Within PBEsol ΔSCF on r2SCAN+rVV10 geometries, a surface Co atom (bonded to 9 Co, and to In of the adsorbate; level with the adsorbate-free surface's top heavy atom; one of 2 alike) beside the adsorbed product of the step InMe3 → InMe2* + Me* on adsorbate-free Co(0001) (θ = 1.19 nm⁻²) (remark: its lab check passed, but had no case like this; its calibration, in a metal, may not carry over; the product may have lower forms; about the mean of a spin-split line) is found to have a core-level Co 2p3/2 binding energy (from the Fermi level, calibrated to one measured line) of 778.23 eV.